| Crystal | Symmetry | Method | Calculated band gap [eV] |
|---|---|---|---|
| Ca₃Ag₂Sn | Cmcm, #63 | r2SCAN meta-GGA | 0.00 |